First-principles data

WMnAl [I4mm] by hybrid DFT (HSE06) => calculated Eg 0.00 eV